HSE06 predicts that a substitutional beryllium impurity at the boron site in h-boron nitride (at the measured lattice, charge 0, spin 1/2, about C2v symmetry) has a spin population summed over all B atoms of -0.08 electrons, a spin population summed over all Be atoms of -0.01 electrons and a spin population summed over all N atoms of 1.09 electrons.
HSE06 predicts that a substitutional boron impurity at the silicon site complexed with a substitutional titanium impurity at the silicon site in β-silicon nitride [P6₃/m] (charge 0, spin 1/2, about Cs symmetry) has a spin population summed over all B atoms of -0.01 electrons, a spin population summed over all N atoms of 1.02 electrons, a spin population summed over all Si atoms of 0.01 electrons and a spin population summed over all Ti atoms of -0.01 electrons.
DD-PBE0 on HSE06 geometries predicts that B on Si's site next to Hf on Si's site in alpha-quartz SiO2 [P3221] (charge 0, spin 1/2, about C1 symmetry) has a spin population summed over all B atoms of -0.02 electrons, a spin population summed over all Hf atoms of 0.00 electrons, a spin population summed over all O atoms of 1.02 electrons and a spin population summed over all Si atoms of 0.00 electrons.
r2SCAN on HSE06 geometries predicts that B on Si's site next to interstitial F in zinc-blende SiGe [F-43m] (an ordered alloy, charge -1, spin 1/2, about C3v symmetry) (remark: this charge is never the stable one; probably depends on the cell's size) has a spin population summed over all B atoms of 0.01 electrons, a spin population summed over all F atoms of 0.03 electrons, a spin population summed over all Ge atoms of 0.55 electrons and a spin population summed over all Si atoms of 0.41 electrons.
r2SCAN on HSE06 geometries predicts that a substitutional boron impurity at the carbon site complexed with a silicon-on-carbon antisite defect in 4H-silicon carbide [P6₃mc] (4H polytype, charge 0, spin 1/2, on the quasi-cubic site of C and the quasi-cubic site of C, about C1 symmetry) has a spin population summed over all B atoms of 0.22 electrons, a spin population summed over all C atoms of 0.30 electrons and a spin population summed over all Si atoms of 0.48 electrons.
HSE06 predicts that a substitutional boron impurity at the magnesium site complexed with a substitutional scandium impurity at the magnesium site in MgO (magnesia) [Fm3̄m] (charge -1, spin 1/2, about Cs symmetry) has a spin population summed over all B atoms of 0.58 electrons, a spin population summed over all Mg atoms of 0.06 electrons, a spin population summed over all O atoms of 0.23 electrons and a spin population summed over all Sc atoms of 0.13 electrons.
r2SCAN on HSE06 geometries predicts that a substitutional boron impurity at the gallium site complexed with a substitutional manganese impurity at the gallium site in wurtzite gallium(III) nitride (charge +2, spin 1, about Cs symmetry) has a spin population summed over all B atoms of 0.00 electrons, a spin population summed over all Ga atoms of 0.10 electrons, a spin population summed over all Mn atoms of 1.93 electrons and a spin population summed over all N atoms of -0.03 electrons.
PBEsol on HSE06 geometries predicts that a substitutional boron impurity at the silicon site complexed with an oxygen-site vacancy in hafnon (hafnium orthosilicate) (charge 0, spin 1/2, about Cs symmetry) has a spin population summed over all B atoms of 0.08 electrons, a spin population summed over all Hf atoms of 0.59 electrons, a spin population summed over all O atoms of 0.32 electrons and a spin population summed over all Si atoms of 0.01 electrons.